Computed values

zincblende gallium(III) arsenide, Si$_{i}$ center, best-case growth conditions for incorporation, μ_Si = 0 eV with the elemental standard state as zero; r2SCAN with HSE06 band edges (remark: a lower state may be missing; not checked against measurements); formation energy (charge +3, Fermi level at VBM): 3.78 eV; formation energy (charge +2, Fermi level at VBM): 2.79 eV; formation energy (charge +1, Fermi level at VBM): 3.77 eV; formation energy (charge -1, Fermi level at VBM): 5.89 eV; formation energy (charge -2, Fermi level at VBM): 7.49 eV; ΔH$_{f}$ (E$_{F}$ = E$_{VBM}$ + E$_{g}$/2): 4.15 eV
beta-Ga2O3 [C2/m], interstitial Co, in the growth that favours it most, with chemical potentials relative to the elements of 0 eV for Co; r2SCAN with HSE06 band edges (remark: a lower state may be missing; the defect may not keep this charge in a larger cell; an unsure finite-size correction; not checked against measurements); formation energy (charge +5, Fermi level at VBM): -4.19 eV
rocksalt magnesia, Ba$_{Mg}$ center, optimal growth conditions for doping, Ba at -4.4 eV and Mg at -4.85 eV on a chemical-potential scale where the pure elements are 0; r2SCAN with HSE06 band edges + a polaron self-interaction correction (remark: not converged with the cell's size; not checked against measurements); formation energy (charge +1, Fermi level at VBM): 4.27 eV
diamond (carbon), Rh$_{C}$ center, optimal growth conditions for doping, Rh at 0 eV and C at 0.12 eV on a chemical-potential scale where the pure elements are 0; r2SCAN with HSE06 band edges (remark: not converged with the cell's size; not checked against measurements); formation energy (charge +1, Fermi level at VBM): 7.13 eV; formation energy (charge 0, Fermi level at VBM): 10.20 eV; formation energy (charge -1, Fermi level at VBM): 14.54 eV; formation energy (charge -2, Fermi level at VBM): 20.48 eV; ΔH$_{f}$ (E$_{F}$ = E$_{VBM}$ + E$_{g}$/2): 9.78 eV
normal spinel magnesium aluminum oxide, Na$_{Mg}$ center, optimal growth conditions for doping, Na at -2.44 eV and Mg at -5.14 eV on a chemical-potential scale where the pure elements are 0; r2SCAN with HSE06 band edges (remark: not checked against measurements); formation energy (charge -1, Fermi level at VBM): 4.20 eV; ΔH$_{f}$ (E$_{F}$ = E$_{VBM}$ + E$_{g}$/2): 0.61 eV
zinc-blende GeSi [F-43m], As on Ge's site, in the growth that favours it most, with chemical potentials relative to the elements of -0.24 eV for As and 0 eV for Ge; r2SCAN with HSE06 band edges (remark: the defect may not keep this charge in a larger cell; not checked against measurements); formation energy (charge -1, Fermi level at VBM): 2.76 eV
c-indium sesquioxide, Mg$_{i}$ center, best-case growth conditions for incorporation, μ_Mg = -2.87 eV with the elemental standard state as zero; r2SCAN with HSE06 band edges (remark: a lower state may be missing; not checked against measurements); formation energy (charge +2, Fermi level at VBM): -2.97 eV; ΔH$_{f}$ (E$_{F}$ = E$_{VBM}$ + E$_{g}$/2): -0.37 eV
Al$_{7}$InN$_{8}$ [Cm], W$_{Al}$ center, ordered alloy, 4-fold N-coordinated 4b site, mean host bond length 1.90 Å, pure-element chemical potentials; HSE06 hybrid DFT (remark: a hybrid suits this metal reservoir poorly; not checked against measurements); formation energy (charge -1, Fermi level at VBM): 10.44 eV
arsenic(III) selenide [C2/m], Zn$_{As}$ center, 4i site, CN = 6 (Se), d$_{avg}$ = 2.68 Å, optimal growth limit for incorporation, with μ_Zn − μ_Zn(elemental) = -1.66 eV and μ_As − μ_As(elemental) = -0.31 eV; r2SCAN+rVV10 with HSE06 band edges (remark: not checked against measurements); formation energy (charge +1, Fermi level at VBM): 1.39 eV; formation energy (charge -1, Fermi level at VBM): 0.92 eV; ΔH$_{f}$ (E$_{F}$ = E$_{VBM}$ + E$_{g}$/2): 0.39 eV
alpha-stannous oxide [P4/nmm], N$_{i}$ center, best-case growth conditions for incorporation, μ_N = -1.03 eV with the elemental standard state as zero; r2SCAN+rVV10 with HSE06 band edges (remark: an unsure finite-size correction; a lower state may be missing; not checked against measurements); formation energy (charge -1, Fermi level at VBM): 2.95 eV; ΔH$_{f}$ (E$_{F}$ = E$_{VBM}$ + E$_{g}$/2): 2.82 eV
tetragonal lead titanium oxide, W$_{i}$ center, best-case growth conditions for incorporation, μ_W = -1.73 eV with the elemental standard state as zero; r2SCAN with HSE06 band edges (remark: a lower state may be missing; not checked against measurements); formation energy (charge +1, Fermi level at VBM): 4.00 eV
wurtzite beryllia [P6$_{3}$mc], Zr$_{Be}$ center, chemical potentials referenced to the elemental phases; HSE06 hybrid DFT (remark: a hybrid suits this metal reservoir poorly; not checked against measurements); formation energy (charge -2, Fermi level at VBM): 23.54 eV; formation energy (charge -4, Fermi level at VBM): 40.85 eV